Calculated properties

DFT (LDA) predicts that a neutral vacancy on the Ge sublattice (next to 1 Ge, 2 Si and 1 Sn) in orthorhombic ordered Si0.5Ge0.375Sn0.125 (Cmm2, no. 35) (pure-element reservoirs, 32-atom supercell) (remark: doubtful: it includes the strain energy of another functional's geometry) has an E_f of 2.80 eV. hybrid DFT (HSE06) gives Ti on the Sc site (site 2 of 5) in rhombohedral YSc5InN7 (R3m, no. 160) (1 out of 15) (remark: doubtful: it includes the strain energy of another functional's geometry) a substitutional energy of 0.75 eV. hybrid DFT (HSE06) gives Sn on the Co site in L12 TaCo3 (Pm-3m, no. 221) (1 out of 24) (remark: doubtful: it includes the strain energy of another functional's geometry) a substitutional energy of 0.66 eV. DFT (r2SCAN) gives monoclinic In4AlGaP4Sb2 (Cm, no. 8) a directional harmonic mean hole mass ⟨1/mh*⟩⁻¹ of 0.149 m0 and a ΔE_mix vs. Imm2 In2AlP2Sb and Imm2 In2GaP2Sb of 0.248 meV atom⁻¹. DFT (PBEsol) predicts that Ag on the Mg site in tetragonal Mg2Rh (I4/mcm, no. 140) (1 out of 16) has an electronic density of states near the Fermi level (within about 0.4 eV) of 0.490 states/eV per atom. hybrid DFT (HSE06) gives the (11-20) surface of RaCd2P2 (P-3m1) (6.6 Å film) a computed band gap of 0.99 eV. TM predicts that Sn on the Zr site (site 2 of 2) in hexagonal Zr4InC2Se (P-6m2, no. 187) (1 out of 16) has an electronic density of states near the Fermi level (within about 0.4 eV) of 0.310 states/eV per atom. r²SCAN+rVV10 gives an atomically thin sheet of As2O3 an EA of 2.08 eV. DFT (r2SCAN) gives a neutral Li vacancy in LiPtIn2 (Fm-3m) (32-atom cell) a mean outward displacement of first-shell atoms from the defect site of -0.090 Å and a largest atomic shift in the host crystal of 0.090 Å. DFT (r2SCAN) predicts that monoclinic In5NAsPSb2 (Pm, no. 6) has an electronic density of states near the Fermi level (within about 0.4 eV) of 0.103 states/eV per atom. hybrid DFT (HSE06) gives a neutral Pd vacancy (next to 8 Pd, 2 W and 2 Zn) in WPd6Zn (P4/mmm) (32-atom cell) an electronic density of states near the Fermi level (within about 0.4 eV) of 0.317 states/eV per atom. hybrid DFT (HSE06) predicts that a neutral vacancy on the P sublattice (site 6 of 8) in triclinic InGa6AlP8 (P1, no. 1) (32-atom simulation cell) has a computed maximum gap around the Fermi energy of 0.229 eV and a computed ε(lowest unoccupied) − ε(highest occupied) of 0.000 eV. hybrid DFT (HSE06) predicts that the (110) surface of cubic Ca2PtPd (Fm-3m, no. 225) (film 7.3 angstroms in thickness) has an electron work function of 3.29 eV. DFT (LDA) gives an atomically thin sheet of TaSe2 an electron work function of 5.69 eV. DFT (r2SCAN) predicts that Au on the Pd site in hexagonal Zr2PtPdAl2 (P-6m2, no. 187) (1 out of 6) has an electronic density of states near the Fermi level (within about 0.4 eV) of 0.597 states/eV per atom. DFT (PBEsol) predicts that Mg5Ga4Al4 (I4/m) has an elastic tensor component C33 of 107.7 GPa, an elastic tensor component C44 of 23.15 GPa, a Poisson's ratio (Hill) of 0.314, an aggregate compressional wave velocity VP of 5.077 km/s, a speed of sound (shear waves, polycrystal) of 2.642 km/s and a Debye temperature ΘD from the average sound velocity of 331.4 K. DFT (PBEsol) gives monoclinic Ca3Ga4Si2 (C2/m, no. 12) a heat of formation of -0.51 eV atom⁻¹. BEEF-vdW gives the (001) surface of monoclinic Ta2RuPt (C2/m, no. 12) (film 9.7 angstroms in thickness) a computed band gap of 0.00 eV. hybrid DFT (HSE06) predicts that hexagonal Mn5Ni (P-62m, no. 189) has an electronic density of states near the Fermi level (within about 0.2 eV) of 0.827 states/eV per atom. DFT (LDA) gives the (100) surface of Sc2NiIn2Sn4 (Cmmm) (6.3 Å film) an electronic density of states near the Fermi level (within about 0.2 eV) of 0.714 states/eV per atom. hybrid DFT (HSE06) predicts that the (110) surface of tetragonal ZrPdIn2 (P4/mmm, no. 123) (film 6.8 angstroms in thickness) (remark: doubtful: it includes the strain energy of another functional's geometry) has an E_surf of 1.26 J/m². PBEsol+DMFT gives the (10-10) surface of trigonal Fe2Co3Ge (P-3m1, no. 164) (film 10.3 angstroms in thickness) a computed band gap of 0.00 eV. DFT (PBEsol) predicts that monoclinic Zr2PdSe6 (C2/m, no. 12) has an electronic density of states near the Fermi level (within about 0.2 eV) of 0.303 states/eV per atom. vdW-DF2 gives the (100) surface of tetragonal KLi2F3 (I4/mmm, no. 139) (film 5.6 angstroms in thickness) an IP of 7.52 eV.